formula & space group & case & functional & remark & result \\
\hline
In-Ga-O in the amorphous phase (In:Ga at. ratio 1:1) & - & In atom (with a share of the trapped electrons; neighbours O at 2.14, 2.16 and 2.17 Å; nearest metal Ga at 2.67 Å; 3.5 Å from the defect) at interstitial H (charge -1; as a hydroxyl; nearest metals Ga at 2.4 Å, Ga at 2.5 Å, In at 2.7 Å, In at 2.7 Å and Ga at 2.7 Å) & LAK ΔSCF on r²SCAN geometries & not checked against measurements; a learned potential made the glass; metals trap two of the electrons, and in HSE06 such forms are almost never as stable as charge +1; includes a lasting rearrangement of the glass; without the cell's charged background, about 0.2 eV higher per unit of positive charge & core-level In 3d binding-energy shift (relative to its element's mean in the defect-free film) -0.51 eV \\
methylated amorphous SiO2 (a model of SiOCH), with 2.8 Si-CH3 and 1.4 OH per nm² & - & inhibitor layer of (dimethylamino)dimethyl(octyl)silane (bound by SiMe2(nOct)(NMe2) + H* → SiC10H23* + C2H7N), 1.45 nm² cell & optB88-vdW//r²SCAN+rVV10 & r2SCAN+rVV10 missed its lab check on layers' densities and losses; one more molecule would fit; one patch of a glass that a learned potential made; the slab may have a lower form & saturation coverage (until sites run out or further molecules gain over 0.6 eV less than the first) 0.7 molecules per nm² \\
*CH3C(C)OH → *CH3C(C)O + *H over Ru(0001) & - & - & optB88-vdW//rev-vdW-DF2 & not checked against measurements & reaction energy (each species adsorbed separately) -0.16 eV \\
diamond-cubic Ge & Fd-3m & Ca migration by the interstitial mechanism, path: the lowest for long-range travel, charge +2 & r2SCAN & - & migration barrier 1.42 eV \\
XeF2 adsorbed on Si0.5Ge0.5(100)-(2×1), with one Cl on each dimer atom & - & coverage 0.82 per nm², reacted: split into Xe (unbound), F (on Ge and Si) and F (on Si), 2 Xe-F bonds opened & r²SCAN+rVV10 & not checked against measurements; one random arrangement of the alloy; other products may be lower & reactive adsorption energy from the gas (negative if exothermic) -5.23 eV \\
Cl substituting for Si at the coincidence interface of tetragonal MoSi2(110) with Ti(0001) & - & A = 0.71 nm² per solute, coincidence lattice of 4:9 surface meshes, azimuthal rotation 0.1°, Ti strained by 2.8% and 2.5% & PBEsol & the same calculation in r2SCAN missed its lab check; an idealized interface, with no sites tried inside the Ti; a lower structure may exist; a lower, rearranged form isn't counted; the conductor would break within itself first & Rice-Wang change in the work of separation per solute atom (negative if embrittling) (solute on the Ti fracture surface) -3.82 eV \\
the gas-phase silylation AlCl3 + SiH2Cl2 → Al(SiHCl2)Cl2 + HCl & - & - & ωB97X-D3(BJ) & - & reaction entropy at 298 K and 1 bar 7.4 J/(mol K); zero-point contribution to the reaction enthalpy -6.1 kJ/mol \\
In-Zn-O in the amorphous phase (In:Zn at. ratio 1:5) & - & Zn atom (with a share of the trapped electrons; neighbours O at 2.04, 2.05 and 2.08 Å; nearest metal Zn at 2.70 Å; 1.51 Å from the defect) at an O vacancy (charge 0; the missing O was bonded to 4 Zn; nearest metals Zn at 1.5 Å, Zn at 1.8 Å, Zn at 2.0 Å, Zn at 2.4 Å and Zn at 3.2 Å) & r2SCAN & not checked against measurements; a learned potential made the glass; with the core hole its sign may differ & initial-state Zn 1s binding-energy shift (relative to its element's mean in the defect-free film) 0.88 eV; initial-state Zn 1s binding-energy shift (relative to the same atom without the defect) 0.88 eV \\
a free-standing (001) film of 6 cation layers cut from polar orthorhombic (Pca21) HfO2 & - & polar axis c, with 4 H2O taken up on each face per 26 Å² cell, faces named by its polarization as cut & r²SCAN on r²SCAN+rVV10 geometries & not checked against measurements; the film left that phase as it relaxed, and what it became depends on the search; some molecules are loosely bound and turn easily; sensitive to the arrangement of H & vacuum level at the polarization's positive face minus that at its negative face -0.63 eV \\
RhCl(CO)2* → RhCl(CO)* + CO* on Rh(111) precovered with 23.8 B atoms/nm² & - & supercell area of 1.01 nm² & harmonic transition-state theory on optB88-vdW//rev-vdW-DF2 & the same calculation in rev-vdW-DF2 missed its lab check on clean surfaces' barriers; the layer has a lower arrangement that the search missed; the barrier may be too high, as the path starts above the reactants' lowest state; the surface itself rearranges; the layer rearranges into a lower form than its reference; may be too fast, as any rise to the separated fragments isn't counted & log10 of the reaction probability per collision from the gas (300 °C) 0.0 \\
beta-Si3N4 & - & Au atom occupying a Si lattice site, charge state -1 & r2SCAN & such values missed their lab check; the ground state's spin is unsure & initial-state Si 2p binding-energy shift from the perfect crystal (one atom 2.8 Å from the defect's centre) -0.46 eV; initial-state N 1s binding-energy shift from the perfect crystal (one atom 3.0 Å from the defect's centre) 0.07 eV; initial-state Si 2p binding-energy shift from the perfect crystal (mean over 2 atoms 3.1 Å from the defect's centre) -0.77 eV; initial-state Si 2p binding-energy shift from the perfect crystal (one atom 3.2 Å from the defect's centre, the lower in value of 2 sorts there) -1.06 eV; initial-state Si 2p binding-energy shift from the perfect crystal (one atom 3.2 Å from the defect's centre, the higher in value of 2 sorts there) -0.82 eV; initial-state Si 2p binding-energy shift from the perfect crystal (one atom 3.3 Å from the defect's centre) -1.04 eV \\
cubic diamond (C) & - & interstitial N atom, charge 0, spin 1/2, about C2v symmetry, nucleus: C with 4 C at 1.50 to 1.55 Å, 2.22 Å from the atom with the most spin, mean of 4 alike & HSE06 & - & isotropic ¹³C hyperfine coupling a 37.8 MHz; axial ¹³C hyperfine coupling b (A∥ = a + 2b) 3.73 MHz; net spin on the atom (in its Voronoi cell) 0.031 electrons; net s spin on the atom (in its PAW sphere) 0.005 electrons; net p spin on the atom (in its PAW sphere) 0.016 electrons \\